(101̄0)-oriented 6H-ZnS surface [P6₃mc], slab thickness = 4.4 Å by SevenNet-0 (machine-learned potential) => surface energy 0.70 J m⁻²
(101̄0)-oriented GaSc₂N₃ surface [P3̄m1], slab thickness = 10.8 Å by LAK => conduction band minimum below the vacuum level 3.12 eV
wurtzite LiBr, Brᵢ×, 36-atom supercell, Li-rich conditions by r²SCAN+rVV10 (remark: doubtful: it includes the strain energy of another functional's geometry) => defect formation enthalpy ΔHf 4.98 eV
Cs2BrCl [P4/mmm] by DFT-PBE => average electron effective mass 0.32 m0
(010)-oriented Al₂AsN surface [Cm], slab thickness = 3.6 Å by DFT-PBEsol => VBM depth below vacuum 5.61 eV
(100)-oriented ordered Ge₀.₂₅Si₀.₇₅ surface [Pmn2₁], 11.6-Å-thick slab passivated with hydrogen by HSE06@PBE => calculated band gap 1.57 eV
Ga4Al2AsP5 [P1] by GFN1-xTB (tight binding) => V/N 22.2 Å^3/atom
MoTiC [P3m1] by PET-OMAD-S (machine-learned potential) => Hill shear modulus 70.42 GPa, E_VRH 190.0 GPa, single-crystal elastic constant C11 393.9 GPa, single-crystal elastic constant C12 115.2 GPa, single-crystal elastic constant C13 124.0 GPa, single-crystal elastic constant C33 370.8 GPa
(111)-oriented Cs₂GeCl₆ surface [Fm3̄m], slab thickness = 11.8 Å by DFT-HSE06 => conduction band minimum below the vacuum level 3.84 eV
ullmannite NiSbS, Sb_S×, 24-site supercell by DFT-r2SCAN => DOS near EF (about ±0.4 eV) 0.415 states/eV per atom
MoZrHf₂Se₄Te₄, sheet by DFT-PBEsol (remark: doubtful) => largest atomic spin magnetic moment 0.616 μ_B
HfSn3S4Se4 [Pm], sheet, 2 layers by HSE06@PBE (remark: doubtful) => conduction band minimum below the vacuum level 5.36 eV
Si₄GeC₃ [P4̄3m], N_Ge, 1 of 4 replaced by DFT-PBE => DOS near EF (about ±0.4 eV) 0.048 states/eV per atom
(112̄0)-oriented PbSi₉ surface [R3m], slab thickness = 4.0 Å by DFT (LDA) => calculated band gap 0.00 eV
PdPtGeSi [Pmc2₁] by revPBE (remark: doubtful: it includes the strain energy of another functional's geometry) => formation energy from the elements -0.44 eV atom⁻¹
Mo₃WSe₄Te₄ [Imm2], Mo_Te× (next to 3 Mo), 24-site supercell by DFT-PBE (remark: doubtful) => total spin magnetic moment of the cell 0.224 μ_B, largest atomic spin magnetic moment 0.129 μ_B
TaGe₂Sb [R3m] by DFT-PBE => DOS near EF (about ±0.2 eV) 0.543 states/eV per atom, average Fermi velocity 3.903 10⁵ m/s
HgMg3S3Se [P3m1], (11-20) surface, 4.1 Å film by DFT-PBE => avg. NN distance rNN 2.480 angstrom, height difference between the highest and lowest nuclei in the film 2.248 angstrom, shortest interatomic contact 2.348 angstrom
AlInAsSb [P3m1], Sb_In×, 36-atom supercell, referenced to the pure elements by DFT-PBEsol => defect formation enthalpy ΔHf 1.43 eV
SrCaCu2O4 [P4/mmm], neutral Ca vacancy, 32-atom cell by DFT-PBEsol => DOS near EF (about ±0.4 eV) 0.355 states/eV per atom
ordered In₀.₅Ga₀.₅Te, sheet by DFT-PBEsol (remark: doubtful) => VBM depth below vacuum 5.27 eV
In8PAs7 [R3], neutral P-on-As antisite (site 2 of 3), 32-atom cell, from the pure elements by vdW-DF-cx (remark: doubtful: it includes the strain energy of another functional's geometry) => defect formation enthalpy ΔHf 0.11 eV
B2NP [P3m1], (11-20) surface, 5.8 Å film by DFT-PBEsol => conduction band minimum below the vacuum level 4.49 eV
ZnHgSSe [R3m], v_S×, 28-site supercell by DFT-PBEsol => mean outward displacement of first-shell atoms from the defect site -0.350 angstrom, max. displacement of host atoms 0.659 angstrom
(100)-oriented MnP-type VAs surface, slab thickness = 11.7 Å by DFT-PBEsol => work function φ 4.83 eV
(112̄0)-oriented ordered Sc₀.₅Al₀.₅N surface [P3m1], slab thickness = 10.0 Å by PET-OMat-S (machine-learned potential) => surface energy 1.34 J m⁻²
(112̄0)-oriented LuScSbBi surface [R3m], slab thickness = 6.4 Å by DFT-PBE => surface energy 1.03 J m⁻²
BeBr₂ [C2/c], B_Be, 1 of 10 replaced by PBE+D3(BJ) => cell parameter a 7.763 angstrom, b-axis lattice constant 10.33 angstrom, lattice parameter c 5.545 angstrom, average nearest-neighbor distance at the 4-coordinate dopant site 2.233 angstrom, atomic volume change ΔΩ/Ω0 0.983 %
(112̄0)-oriented PtBaSb surface [P6̄m2], slab thickness = 11.5 Å by DFT-PBE => avg. NN distance rNN 2.898 angstrom, height difference between the highest and lowest nuclei in the film 9.681 angstrom, shortest interatomic contact 2.587 angstrom
PdZnMg₂ [Fm3̄m] by rev-vdW-DF2 (remark: doubtful: it includes the strain energy of another functional's geometry) => formation energy from the elements -0.40 eV atom⁻¹
(010)-oriented ordered Ga₀.₅Al₀.₅As surface [Cm], slab thickness = 8.0 Å by HSE06@PBE => calculated band gap 2.17 eV
AlGaTeSe, sheet by PET-OMAD-S (machine-learned potential) => mixing energy relative to isostructural Al₂TeSe and Ga₂TeSe sheets -14.74 meV/atom